Simulation summary

1. amorphous oxide of In and Ga in the atomic ratio 1:2, O atom (bonded to 1 In and 2 Ga; 2.93 Å from the defect) at an O vacancy holding two H (charge 0; as two H on metals; the missing O was bonded to 2 Ga; nearest metals Ga at 1.7 Å, Ga at 1.9 Å, Ga at 2.6 Å, In at 3.4 Å and In at 3.5 Å): HSE06 on r²SCAN geometries (remark: such values missed their lab check; a learned potential made the glass; includes a lasting rearrangement of the glass) ¹⁷O QCC (C_Q) 5.39 MHz
2. O vacancy in amorphous In2O3 (in cells of 150 atoms), O site coordinated to 4 In, mean of 8 sites: HSE06 (remark: a learned potential made the glass; not checked against measurements; the RPA puts such levels lower in energy; leaves out sites that trap nothing; some of its traps are shallow in r2SCAN, and may ionise in a larger cell) E$_c$ − ε(+2/0) -1.11 eV, energy of the conduction band minimum relative to the (+2/0) transition level, after any downhill hop at each charge -1.13 eV
3. 4H-carborundum (P6$_3$mc, no. 186), (V$_{\mathrm{Si}}$ + P$_{\mathrm{Si}}$) complex, on a hexagonal Si lattice site and a quasi-cubic Si lattice site, respectively, total spin moment 2 μB in the -1 charge state and 1 μB in the -2 charge state: HSE06 (remark: such values missed their lab check) PL band width W(0 K) for hole capture by the -2 state 0.38 eV
4. HfZrO$_4$ (hafnium zirconate) (Pc, no. 7), (V$_{\mathrm{O}}$ + Mg$_{\mathrm{Hf}}$) complex, polar orthorhombic phase, Hf and Zr in alternate (001) planes, charge +1, spin 1/2, on the O site with 2 Hf and 1 Zr at a mean 2.11 Å, about C1 symmetry, nucleus: Zr with 7 O at 2.10 to 2.22 Å, 2.15 Å from the atom with the most spin: HSE06 (remark: this charge is never the stable one; the isotropic part lacks core polarization) ⁹¹Zr anisotropic hyperfine coupling constant b (A∥ = a + 2b) 0.55 MHz